Calculated properties

At the CCSD(T)//ωB97X-D3(BJ) level, the ionizing collision of an electron with a free SbOBr₃ molecule producing SbBr₃ + O⁺ + 2e (remark: not checked against measurements) shows a thermochemical threshold Eth(0 K) of 16.04 eV.